Simulation summary

compound  space group  case  measured  functional  remark  result
Ge2Sb2Se2TeS2  Cm  -  -  DFT (PBE)  -  density 4.898 g/cc; average distance from each atom to its closest neighbor 2.586 Å; a-axis lattice constant 12.96 Å; b 5.704 Å; lattice parameter c 9.323 Å; angle β between the conventional lattice vectors a and c 133.4 deg
ordered Hf₀.₅Zr₀.₅N  P6̄m2  -  -  RPBE  doubtful  avg. Fermi velocity vF 5.731 10⁵ m/s
MoMn  Cmmm  (010) facet, 8.5 Å film  -  DFT (PBEsol)  -  density of electronic states g(E) within roughly 0.2 eV on either side of the Fermi level 1.116 states/eV per atom; spin polarisation of the electronic states near the Fermi level 24.64 %; maximum local spin moment 2.211 μB
LiLaCdP₂  Pmmm  -  -  PET-OMAD-S (machine-learned potential)  -  compression modulus 65 GPa
beta-V₂O₅  -  2D form, 2 layers  V2O5 (Pmmn): electron affinity = 6.46 eV  HSEsol  -  conduction band minimum below the vacuum level 7.10 eV
rock-salt TiN  Fm-3m  (001) surface, 10.6 Å film  -  DFT (PBEsol)  doubtful: it includes the strain energy of another functional's geometry  γ_surf 1.57 J/m^2
Ba₂SrCa₁₅  C2/m  -  -  r2SCAN meta-GGA  -  volume 46.0 Å³ per atom
Fe₃Co₂  I4/mmm  (001) facet, 21.1 Å film  -  MEAM (force field)  -  γ_surf 2.54 J/m^2
ZnGa2S4  R-3m  -  -  PET-OMAD-S+D3(BJ) (machine-learned potential)  -  volume 19.2 Å³ per atom
LaYO₃  C2/m  (010) facet, 7.6 Å film  -  DFT (PBEsol)  -  average distance from each atom to its closest neighbor 2.218 Å; film thickness measured between the outermost atomic centers 5.939 Å; min. internuclear distance 2.099 Å
GeSi3  P-6m2  In substituting for Si (next to 1 Ge and 3 Si), 1 in 24  -  PET-OMat-S (machine-learned potential)  -  ΔE_sub 1.12 eV
Sc₂Ge₂S₅  P3̄m1  2D form, 2 layers  -  rev-vdW-DF2  -  VBM depth below vacuum 6.18 eV
AgBiAsI  P3m1  (112̄0) facet, 4.3 Å film  -  WC  -  VBM depth below vacuum 4.90 eV
PbSiC₂  R3m  (112̄0) facet, 6.8 Å film  -  DFT (PBEsol)  -  VBM depth below vacuum 3.83 eV
ordered Hf₀.₆Zr₀.₄N  R3̄m  -  -  MACE-MPA-0 (machine-learned potential)  -  E_f -1.79 eV/atom
MnPdTe2  P-3m1  (10-10) surface, 7.1 Å film  -  DFT (PBEsol)  -  electron work function 4.72 eV
RuCoNiCu  I4̄m2  (100) facet, 5.3 Å film  -  r2SCAN meta-GGA  -  density of electronic states g(E) within roughly 0.2 eV on either side of the Fermi level 1.636 states/eV per atom
ordered Cd₀.₅Zn₀.₅Te  R3m  -  -  DFT (PBEsol)  -  a-axis lattice constant 4.432 Å; lattice parameter c 21.87 Å; density 5.797 g/cc; average distance from each atom to its closest neighbor 2.677 Å; min. internuclear distance 2.626 Å
InGa5As3Sb3  P3m1  S substituting for Sb (site 2 of 3), 1 in 9  -  DFT-LDA  -  a-axis lattice constant 4.145 Å; lattice parameter c 20.52 Å; average nearest-neighbor distance at the 4-coordinate dopant site 2.454 Å; change in cell volume per atom -1.234 %
ordered In₀.₇₅Ga₀.₂₅Se₀.₇₅S₀.₂₅  P3m1  substitutional Hg impurity at the In site (Hg_In) (site 2 of 3), 1 in 12  -  PBE+D3(BJ)  -  a-axis lattice constant 3.939 Å; lattice parameter c 15.94 Å; average nearest-neighbor distance at the 4-coordinate dopant site 2.697 Å; change in cell volume per atom -1.038 %
Ta₂O₅  Cmmm  substitutional N impurity at the O site (N_O) (site 3 of 3), under +0.8% of biaxial strain in the (001) plane, 10% N  Ta2O5 (phase not stated): band gap = 4.0 eV (n-type)  r2SCAN meta-GGA  doubtful  calculated largest Eg near the Fermi energy 1.567 eV
3C-SiC  -  neutral vacancy on the C sublattice (V_C), 54-atom cell, Si-rich  -  PBE+D3(BJ)  doubtful: it includes the strain energy of another functional's geometry  formation enthalpy 4.21 eV
Li2PdH4  I4/mmm  -  -  PET-OMat-S (machine-learned potential)  -  G_Hill 16.67 GPa; polycrystalline Young's modulus (Hill) 42.58 GPa; elastic constant C11 91.53 GPa; elastic constant C12 4.49 GPa; elastic constant C13 6.20 GPa; elastic constant C33 71.80 GPa
Na₄SeO₅  P1̄  -  -  DFT (PBE)  -  volume 12.8 Å³ per atom